DFT results

## pristine TiN (100) facet, Cl atom (in ClGa; bonded to Ga, and to Ti of the surface) of reacted GaCl3 (split into ClGa (on Ti) and 2 × Cl (on Ti)), θ = 0.86 nm⁻²
RPBE ΔSCF on r2SCAN+rVV10 geometries results
remark: its lab check passed, but had no case like this; other products may be lower
Cl 2p3/2 binding energy (referenced to the Fermi level, calibrated to one measured line): 198.59 eV

## missing O atom near the interface of amorphous HfO₂ with amorphous Al₂O₃, 4.1 Å deep in the a-HfO₂ layer measured from interface 1, bonded to 3 Hf
TASK results
remark: one site in one model; not converged with the cell's size; a lower structure may be missing; the same calculation in HSE06 missed its lab check
effective electron correlation energy, U_eff, of the defect in charge state +1: 0.43 eV

## gas-phase ligand exchange between RuOF₄ and TiCl₄ to form RuOClF₃ and TiCl₃F
PW6B95-D3(BJ)//ωB97X-D3(BJ) results
remark: not checked against measurements
Δ‡H at 298 K (singlet PES, referenced to separated reactants): 7.4 kJ/mol

## NbAl₃ (space group #139), D0₂₂ structure, uniform hydrostatic tensile loading
r²SCAN results
lowest phonon frequency at 12% mean linear strain (small-supercell wavevectors, translational modes excluded, negative if imaginary): 1.72 THz